Simulation summary

NF<sub>3</sub> adsorbate on the clean (0001) surface of cobalt, coverage 1.19 per nm², intact
functional: r²SCAN+rVV10
remark: at best metastable, as a reacted form is lower in r2SCAN+rVV10
length of the shortest adsorbate-to-surface N-Co bond: 2.00 angstrom
largest Δr(F–N) upon adsorption: 0.017 angstrom

NO on clean CoSi<sub>2</sub>(111) with a Si-Co-Si trilayer termination, coverage 0.91 per nm², intact
functional: rev-vdW-DF2
length of the shortest adsorbate-to-surface N-Co bond: 1.94 angstrom